With PBEsol+DMFT, we obtain for the (11-20) surface of Ir3Co (space group P-6m2) (4.0 Å film) a largest long-lived d-shell local moment in the paramagnetic state of 1.197 μB, a largest instantaneous d-shell moment m_inst of 1.764 μB and a QP mass enhancement of 1.758.
Calculations on Zr3NbGa2C2 (space group P3m1, #156) with PBEsol+DMFT yield a largest long-lived d-shell local moment in the paramagnetic state of 0.092 μB, a largest instantaneous d-shell moment m_inst of 1.696 μB and a QP mass enhancement of 1.030.
Calculations on a neutral Ni-on-Cu antisite in Ni3CuO (space group Pm-3m) (40-atom cell) with PBEsol+DMFT yield a largest long-lived d-shell local moment in the paramagnetic state of 0.748 μB and a largest instantaneous d-shell moment m_inst of 1.031 μB.
With PBEsol+DMFT, we obtain for Heusler NbCo2Ga a largest long-lived d-shell local moment in the paramagnetic state of 0.538 μB, a largest instantaneous d-shell moment m_inst of 1.696 μB and a QP mass enhancement of 1.963.
With PBEsol+DMFT, we obtain for Fe3Pt4Ni4 (space group Immm) a largest long-lived d-shell local moment in the paramagnetic state of 2.636 μB and a largest instantaneous d-shell moment m_inst of 2.849 μB.
With PBEsol+DMFT, we obtain for an antimony atom occupying a rhodium lattice site in L12 TaRh3 (on 1 of 24 sublattice sites) a largest long-lived d-shell local moment in the paramagnetic state of 0.077 μB and a largest instantaneous d-shell moment m_inst of 1.265 μB.
Calculations on the Co2AgCu(11-20) surface (space group R-3m, #166) (6.5 Å thick layer) with PBEsol+DMFT yield a largest long-lived d-shell local moment in the paramagnetic state of 1.644 μB, a largest instantaneous d-shell moment m_inst of 1.869 μB and a QP mass enhancement of 5.752.
With PBEsol+DMFT, we obtain for PdF4 (space group I41md) a largest long-lived d-shell local moment in the paramagnetic state of 0.021 μB and a largest instantaneous d-shell moment m_inst of 1.032 μB.
With PBEsol+DMFT, we obtain for a phosphorus atom occupying an oxygen lattice site (3-fold site) in MgNi4O8 (space group R-3m, #166) (on 1 of 16 sublattice sites) (remark: not the ground state) a largest long-lived d-shell local moment in the paramagnetic state of 1.828 μB and a largest instantaneous d-shell moment m_inst of 1.879 μB.
With PBEsol+DMFT, we obtain for the V6Ga2C(101) surface (space group I4/mmm, #139) (4.4 Å thick layer) a largest long-lived d-shell local moment in the paramagnetic state of 0.591 μB, a largest instantaneous d-shell moment m_inst of 2.023 μB and a QP mass enhancement of 1.475.
Calculations on a (001) film of AgSnMnTe3 (about 9 Å thick (on the ordered crystal's own axes), with Se for the outermost Te) with PBEsol+DMFT yield a largest long-lived d-shell local moment in the paramagnetic state of 4.400 μB and a largest instantaneous d-shell moment m_inst of 4.474 μB.
With PBEsol+DMFT, we obtain for the Ta2NbSi2(100) surface (space group P4/mbm, #127) (6.7 Å thick layer) a largest long-lived d-shell local moment in the paramagnetic state of 0.125 μB, a largest instantaneous d-shell moment m_inst of 1.736 μB and a QP mass enhancement of 1.035.